DFT results

Formula  Case  Theory  Remark  Cl 2p core-level binding energy shift relative to substitutional Cl on the C site in charge state +3 [eV]
4H-silicon carbide  Cl_C–B_C center, 4H polytype, charge 0, on the C site with 4 Si at 1.88 to 1.90 Å and the C site with 4 Si at 1.89 Å, atom: Cl with 4 Si at 2.22 to 2.60 Å, part of the defect  PBEsol ΔSCF on r²SCAN geometries  such values missed their lab check, which had only other elements  -1.62